Calculated properties

DFT (PBEsol) gives Cs4KAu5 (P4/mmm) a calculated band gap of 0.19 eV.